Computed values

formula  symmetry  case  theory  remark  result  observed
HfZrNbN3  P3m1  +1% biaxial strain in the (0001) plane  PET-OMat-S (machine-learned potential)  -  average volume per atom 11.7 Å³/atom  -
SrCaTi2O6  I-42m  -3.6% biaxial strain parallel to (001)  r2SCAN  -  lattice parameter along the a axis 5.236 Å; c 8.046 Å; volumetric mass density 4.809 g/cm3; mean nearest-neighbour (NN) spacing 2.037 Å; minimum distance from O to its nearest neighbors 1.902 Å; longest O–X distance (X = first-shell neighbor) 2.011 Å  -
Sn2CGe  P3m1  -  PW91  doubtful  density of states within about 0.2 eV of the Fermi energy 0.157 states/eV per atom  -
GeSiO4  C2221  -  PBEsol  -  hole effective mass mh* harmonically averaged over directions 2.574 m_e  -
WMoSi4  C2/m  +2% [100] uniaxial strain  PET-OMat-S (machine-learned potential)  -  average volume per atom 13.8 Å³/atom  -
ScSb3Se2Te4  R3m  -  LDA  -  average volume per atom 28.8 Å³/atom  -
MgCdSe2  P3m1  -  PET-OMAD-S (machine-learned potential)  -  ΔEf -0.89 eV/atom  -
CdZnTe2  P-4m2  -  PBE  -  ΔEf -0.45 eV/atom  -
indium trifluoride (InF3)  R-3c  pressure: 10 GPa  PET-MAD-S 1.6 (machine-learned potential)  -  frequency of the lowest Γ-point optical mode (negative values denote imaginary frequencies) 55.80 1/cm  -
PtSSe  -  sheet  PBEsol  doubtful  E_vac − E_VBM 6.31 eV  -
WO3  Pm-3m  -  PBEsol  -  calculated lowest direct bandgap 1.618 eV  WO3 (P21/c): smallest direct gap = 3.5 eV (direct optical gap, photoelectrochemical)
TaW  Cmme  +1% biaxial strain in the (100) plane  EAM (force field)  -  average volume per atom 17.0 Å³/atom  -
TiVS4  P-3m1  -2.4% equibiaxial strain in (0001), other strain components zero  PBE+D3(BJ)  doubtful  ΔE vs. the undeformed cell 11.08 meV per atom  -
Cu2InAlO4  P-3m1  on the lattice of Cu2GaAlO4  GW (G₀W₀@PBE)  -  calculated VBM–CBM gap 2.00 eV  -
ZnSnO2  P4mm  -  rev-vdW-DF2  -  hole effective mass mh* harmonically averaged over directions 0.907 m_e  -
Hf2Te3S3  -  sheet, +2% biaxial strain in its plane  PBEsol  -  mean nearest-neighbour (NN) spacing 2.539 Å; vertical distance between the top and bottom atoms 6.360 Å; minimum distance from S to its nearest neighbors 2.092 Å; longest S–X distance (X = first-shell neighbor) 2.562 Å  -
Ba2CaTeO6  Fm-3m  at 3 GPa  PBE  -  average volume per atom 14.9 Å³/atom  -
Hg3S2Se  P3m1  -  PW91  -  bulk elastic modulus 48 GPa  -
Tl2InI3  Cmmm  pressure: 1.5 GPa  WC  -  hole effective mass mh* harmonically averaged over directions 0.244 m_e  -
Ag8Cu3Co2O10  Cm  -  PBE+U  -  ΔEf -0.61 eV/atom  -
ZrVCSi  R3m  -  r2SCAN  -  average volume per atom 13.9 Å³/atom  -
rock-salt ZrC  Fm-3m  -  PBE  -  bulk elastic modulus 222 GPa  bulk modulus = 220 GPa (single crystal, 298 K)
half-Heusler TaFeSb  -  +3% [110] uniaxial strain, lateral dimensions fixed  CHGNet 0.3.0 (machine-learned potential)  -  ΔE vs. the undeformed cell 7.993 meV per atom; uniaxial stress (+ tensile, − compressive) 4.569 GPa  -
Ta3VW2N6  Pmm2  -  PET-OMAD-S (machine-learned potential)  -  average volume per atom 10.1 Å³/atom  -